DFT results

## InGa3Al4N8 (R3m)
HSE results
density: 4.972 g/cc
average distance from each atom to its closest neighbor: 1.914 angstrom
lattice parameter a: 3.172 angstrom
unit cell dimension c: 62.53 angstrom
mean bond length between the N site and its 4 nearest neighbours: 1.949 angstrom

## B5PN2Sb2 (Imm2)
r²SCAN results
density: 5.131 g/cc
average distance from each atom to its closest neighbor: 1.890 angstrom
lattice parameter a: 3.173 angstrom
lattice constant b: 3.184 angstrom
unit cell dimension c: 22.84 angstrom
mean bond length between the N site and its 4 nearest neighbours: 1.790 angstrom

## TiCo2Al (P4/mmm)
r²SCAN results
density: 6.603 g/cc
average distance from each atom to its closest neighbor: 2.505 angstrom
lattice parameter a: 2.934 angstrom
unit cell dimension c: 5.629 angstrom
mean bond length between the Co site and its 13 nearest neighbours: 2.653 angstrom

## Pt4In3Tl (Fmmm)
GGA-PBEsol results
density: 15.49 g/cc
average distance from each atom to its closest neighbor: 2.827 angstrom
lattice parameter a: 6.442 angstrom
lattice constant b: 6.598 angstrom
unit cell dimension c: 13.41 angstrom
mean bond length between the Tl site and its 8 nearest neighbours: 2.896 angstrom

## PdAuSb4 (P4/mmm)
GGA-PBEsol results
density: 8.906 g/cc
average distance from each atom to its closest neighbor: 2.859 angstrom
lattice parameter a: 4.702 angstrom
unit cell dimension c: 6.666 angstrom
mean bond length between the Sb site and its 10 nearest neighbours: 3.149 angstrom

## PuAl (P4/mmm)
GGA-PBEsol results
density: 11.32 g/cc
lattice parameter a: 2.923 angstrom
unit cell dimension c: 4.652 angstrom
mean bond length between the Al site and its 2 nearest neighbours: 2.923 angstrom

## Ba2MgHgAs4 (I-4m2)
r²SCAN results
density: 6.148 g/cc
average distance from each atom to its closest neighbor: 2.956 angstrom
lattice parameter a: 4.248 angstrom
unit cell dimension c: 23.93 angstrom
mean bond length between the Hg site and its 8 nearest neighbours: 2.866 angstrom

## Ag2LaSbTe3S (Pm)
r²SCAN results
density: 6.407 g/cc
average distance from each atom to its closest neighbor: 2.801 angstrom
lattice parameter a: 7.619 angstrom
lattice constant b: 4.303 angstrom
unit cell dimension c: 7.778 angstrom
conventional unit-cell parameter β: 115.1 °

## PbGe3O8 (C2/m)
r²SCAN results
density: 7.357 g/cc
average distance from each atom to its closest neighbor: 1.913 angstrom
lattice parameter a: 8.993 angstrom
lattice constant b: 6.047 angstrom
unit cell dimension c: 4.592 angstrom
conventional unit-cell parameter β: 91.31 °

## HfZr2GeO8 (Cmmm)
r²SCAN results
density: 6.550 g/cc
average distance from each atom to its closest neighbor: 1.984 angstrom
lattice parameter a: 6.691 angstrom
lattice constant b: 6.736 angstrom
unit cell dimension c: 6.317 angstrom
mean bond length between the Zr site and its 6 nearest neighbours: 2.094 angstrom

## Ti4Ag3Au5 (I4mm), I4mm-ordered, unlike-pair fraction 30%
r²SCAN results
density: 12.01 g/cc
average distance from each atom to its closest neighbor: 2.810 angstrom
lattice parameter a: 4.342 angstrom
unit cell dimension c: 22.00 angstrom

## BeHg2ZnTe4 (P-4m2)
HSE results
density: 6.789 g/cc
average distance from each atom to its closest neighbor: 2.645 angstrom
lattice parameter a: 4.367 angstrom
unit cell dimension c: 12.65 angstrom
mean bond length between the Be site and its 4 nearest neighbours: 2.523 angstrom